Simulation summary

Q: What does r2SCAN+rVV10 with HSE06 band edges give for Rh on W's site in 2H-WSe2 in P63/mmc (in the growth that favours it most, with chemical potentials relative to the elements of -0.5 eV for Rh and -0.76 eV for W) (remark: the defect may not keep this charge in a larger cell; not checked against measurements)?
A: The formation energy (charge +3, Fermi level at VBM) is 2.61 eV and the formation energy (charge -3, Fermi level at VBM) is 6.60 eV.

Q: What does HSE give for N replacing O in monoclinic HfO2 (4e lattice site, 3 Hf and 1 O in the nearest-neighbour shell, mean separation 2.19 Å, formation energies referenced to the elements in their standard phases) (remark: not checked against measurements)?
A: The formation energy (charge 0, Fermi level at VBM) is 5.60 eV and the formation energy (charge -1, Fermi level at VBM) is 7.75 eV.

Task: estimate the r2SCAN with HSE06 band edges result for Bi on Ti's site in rutile TiO2 in P42/mnm (in the growth that favours it most, with chemical potentials relative to the elements of -1.87 eV for Bi and -7.76 eV for Ti) (remark: not checked against measurements).
Answer: formation energy (charge +1, Fermi level at VBM) 0.09 eV, formation energy (charge 0, Fermi level at VBM) 2.11 eV, formation energy (charge -1, Fermi level at VBM) 3.72 eV and formation energy (EF = Eg/2) 1.78 eV

Q: What does r2SCAN with HSE06 band edges give for Mn replacing Al in ordered In0.125Al0.875N in Cm (chemically ordered alloy, 4b position with a first shell of 4 N at a mean radius of 1.90 Å, μ − μ_element = -1.12 eV for Mn and -3.06 eV for Al) (remark: not checked against measurements)?
A: The formation energy (charge +2, Fermi level at VBM) is -1.50 eV, the formation energy (charge +1, Fermi level at VBM) is -0.58 eV, the formation energy (charge 0, Fermi level at VBM) is 0.99 eV, the formation energy (charge -1, Fermi level at VBM) is 3.58 eV and the formation energy (EF = Eg/2) is 0.99 eV.

Q: What does r2SCAN+rVV10 with HSE06 band edges give for Ga replacing Ge in alpha-GeTe in R3m (under the most favourable growth conditions for the dopant, Δμ_Ga = -0.83 eV and Δμ_Ge = 0 eV relative to the elemental phases) (remark: not checked against measurements)?
A: The formation energy (charge +1, Fermi level at VBM) is 0.92 eV, the formation energy (charge -1, Fermi level at VBM) is 0.78 eV and the formation energy (EF = Eg/2) is 0.42 eV.

Task: estimate the r2SCAN with HSE06 band edges + a hydrogenic model with r2SCAN's band mass result for Br on O's site in rutile GeO2 in P42/mnm (in the growth that favours it most, with chemical potentials relative to the elements of -1.08 eV for Br and -2.73 eV for O) (remark: not converged with the cell's size; not checked against measurements).
Answer: formation energy (charge 0, Fermi level at VBM) 6.87 eV

Task: estimate the HSE result for interstitial Mn in alpha-Al2O3 in R-3c (with the pure elements as reservoirs) (remark: a lower state may be missing; a hybrid suits this metal reservoir poorly; not checked against measurements).
Answer: formation energy (charge -2, Fermi level at VBM) 24.16 eV

Task: estimate the r2SCAN+rVV10 with HSE06 band edges result for Si replacing In in zinc blende InSb (under the most favourable growth conditions for the dopant, Δμ_Si = 0 eV and Δμ_In = -0.41 eV relative to the elemental phases) (remark: an unsure finite-size correction; not checked against measurements).
Answer: formation energy (charge +1, Fermi level at VBM) 0.42 eV and formation energy (EF = Eg/2) 0.60 eV

Q: What does r2SCAN+rVV10 with HSE06 band edges give for an interstitial Ru atom in h-BN (under the most favourable growth conditions for the dopant, Δμ_Ru = 0 eV relative to the elemental phase) (remark: a lower state may be missing; an unsure finite-size correction; not checked against measurements)?
A: The formation energy (charge +2, Fermi level at VBM) is 0.60 eV.

Task: estimate the r2SCAN with HSE06 band edges result for an interstitial C atom in HfSiO4 in I41/amd (under the most favourable growth conditions for the dopant, Δμ_C = 0 eV relative to the elemental phase) (remark: a lower state may be missing; not checked against measurements).
Answer: formation energy (charge +3, Fermi level at VBM) -2.41 eV, formation energy (charge +2, Fermi level at VBM) 0.41 eV, formation energy (charge +1, Fermi level at VBM) 4.05 eV, formation energy (charge 0, Fermi level at VBM) 7.06 eV, formation energy (charge -1, Fermi level at VBM) 11.13 eV and formation energy (charge -2, Fermi level at VBM) 15.82 eV

Q: What does r2SCAN+rVV10 with HSE06 band edges give for Sb replacing Mo in 3R-MoS2 in R3m (under the most favourable growth conditions for the dopant, Δμ_Sb = -0.79 eV and Δμ_Mo = -2.97 eV relative to the elemental phases) (remark: not checked against measurements)?
A: The formation energy (charge 0, Fermi level at VBM) is 3.58 eV, the formation energy (charge -1, Fermi level at VBM) is 3.89 eV, the formation energy (charge -2, Fermi level at VBM) is 5.34 eV, the formation energy (charge -3, Fermi level at VBM) is 7.09 eV and the formation energy (EF = Eg/2) is 3.18 eV.

Q: What does r2SCAN with HSE06 band edges give for Ru replacing Al in rhombohedral LaAlO3 (Δμ_Ru = 0 eV, Δμ_Al = 0 eV, relative to the elemental phases) (remark: not converged with the cell's size; not checked against measurements)?
A: The formation energy (charge +3, Fermi level at VBM) is 1.47 eV.

Task: estimate the r2SCAN+rVV10 with HSE06 band edges result for Si replacing Hf in CdI2-type HfS2 (under the most favourable growth conditions for the dopant, Δμ_Si = 0 eV and Δμ_Hf = -3.16 eV relative to the elemental phases) (remark: not checked against measurements).
Answer: formation energy (charge +2, Fermi level at VBM) 1.05 eV, formation energy (charge 0, Fermi level at VBM) 1.22 eV, formation energy (charge -1, Fermi level at VBM) 2.78 eV, formation energy (charge -2, Fermi level at VBM) 4.51 eV and formation energy (EF = Eg/2) 1.22 eV

Q: What does HSE give for an interstitial Co atom in rock salt MgO (each chemical potential set to the energy per atom of the pure element) (remark: a lower state may be missing; a hybrid suits this metal reservoir poorly; not checked against measurements)?
A: The formation energy (charge -1, Fermi level at VBM) is 15.12 eV.

Task: estimate the r2SCAN with HSE06 band edges result for Mn replacing Si in α-Si3N4 (6c site, 4 N neighbors, mean distance 1.74 Å, chemical potentials giving the lowest formation energy: Δμ(Mn) = -0.66 eV, Δμ(Si) = -1.6 eV (elemental references)) (remark: not checked against measurements).
Answer: formation energy (charge +1, Fermi level at VBM) 1.18 eV, formation energy (charge 0, Fermi level at VBM) 2.60 eV, formation energy (charge -1, Fermi level at VBM) 5.00 eV, formation energy (charge -2, Fermi level at VBM) 8.71 eV and formation energy (EF = Eg/2) 1.94 eV

Task: estimate the r2SCAN with HSE06 band edges result for an interstitial N atom in ordered Hf0.5Zr0.5O2 in Cmmm (under the most favourable growth conditions for the dopant, Δμ_N = -1.03 eV relative to the elemental phase) (remark: a lower state may be missing; not checked against measurements).
Answer: formation energy (charge +3, Fermi level at VBM) 0.85 eV, formation energy (charge +2, Fermi level at VBM) 2.17 eV, formation energy (charge +1, Fermi level at VBM) 3.75 eV, formation energy (charge 0, Fermi level at VBM) 5.58 eV, formation energy (charge -1, Fermi level at VBM) 7.58 eV and formation energy (charge -2, Fermi level at VBM) 11.42 eV

Task: estimate the r2SCAN with HSE06 band edges result for an interstitial Ar atom in bixbyite Y2O3 (under the most favourable growth conditions for the dopant, Δμ_Ar = 0 eV relative to the elemental phase) (remark: a lower state may be missing; the guest may have taken a host atom's site; not checked against measurements).
Answer: formation energy (charge +2, Fermi level at VBM) 2.38 eV

Task: estimate the r2SCAN with HSE06 band edges result for an interstitial Cr atom in monoclinic ZrO2 (under the most favourable growth conditions for the dopant, Δμ_Cr = 0 eV relative to the elemental phase) (remark: a lower state may be missing; the defect may not keep this charge in a larger cell; an unsure finite-size correction; not checked against measurements).
Answer: formation energy (charge +6, Fermi level at VBM) -8.39 eV

Task: estimate the r2SCAN with HSE06 band edges result for an interstitial Mo atom in ordered Sc0.125Al0.875N in Cm (ordered phase of the alloy, optimal growth conditions for incorporation, Mo chemical potential 0 eV relative to its elemental reference) (remark: a lower state may be missing; an unsure finite-size correction; not checked against measurements).
Answer: formation energy (charge +6, Fermi level at VBM) -2.22 eV, formation energy (charge +5, Fermi level at VBM) -2.23 eV, formation energy (charge +4, Fermi level at VBM) -1.30 eV, formation energy (charge +3, Fermi level at VBM) -0.33 eV, formation energy (charge +2, Fermi level at VBM) 1.68 eV and formation energy (EF = Eg/2) 7.03 eV

Q: What does r2SCAN with HSE06 band edges give for a substitutional S impurity in diamond-cubic Ge (under the most favourable growth conditions for the dopant, Δμ_S = -0.6 eV and Δμ_Ge = 0 eV relative to the elemental phases) (remark: an unsure finite-size correction; not checked against measurements)?
A: The formation energy (charge +2, Fermi level at VBM) is 1.61 eV, the formation energy (charge +1, Fermi level at VBM) is 1.70 eV, the formation energy (charge 0, Fermi level at VBM) is 2.15 eV, the formation energy (charge -1, Fermi level at VBM) is 2.99 eV, the formation energy (charge -2, Fermi level at VBM) is 3.71 eV and the formation energy (charge -3, Fermi level at VBM) is 5.13 eV.

Task: estimate the r2SCAN with HSE06 band edges result for P replacing Nb in ferroelectric LiNbO3 (under the most favourable growth conditions for the dopant, Δμ_P = -6.56 eV and Δμ_Nb = -7.45 eV relative to the elemental phases) (remark: not checked against measurements).
Answer: formation energy (charge +4, Fermi level at VBM) -3.92 eV, formation energy (charge +3, Fermi level at VBM) -2.00 eV, formation energy (charge +2, Fermi level at VBM) -0.69 eV, formation energy (charge +1, Fermi level at VBM) 1.33 eV, formation energy (charge 0, Fermi level at VBM) 2.82 eV and formation energy (EF = Eg/2) 2.82 eV

Task: estimate the r2SCAN with HSE06 band edges result for an interstitial Na atom in sinoite (Si2ON2) (under the most favourable growth conditions for the dopant, Δμ_Na = -0.78 eV relative to the elemental phase) (remark: a lower state may be missing; not checked against measurements).
Answer: formation energy (charge +1, Fermi level at VBM) -3.16 eV and formation energy (EF = Eg/2) 0.15 eV

Q: What does r2SCAN with HSE06 band edges give for Nb replacing Zn in ZnInGaO4 in R3m (under the most favourable growth conditions for the dopant, Δμ_Nb = -2.75 eV and Δμ_Zn = -0.21 eV relative to the elemental phases) (remark: an unsure finite-size correction; not checked against measurements)?
A: The formation energy (charge +3, Fermi level at VBM) is -7.26 eV and the formation energy (EF = Eg/2) is -2.72 eV.

Task: estimate the r2SCAN+rVV10 with HSE06 band edges result for Si on Cd's site in wurtzite CdS in P63mc (in the growth that favours it most, with chemical potentials relative to the elements of 0 eV for Si and -0.29 eV for Cd) (remark: not checked against measurements).
Answer: formation energy (charge +2, Fermi level at VBM) -2.00 eV and formation energy (EF = Eg/2) 0.23 eV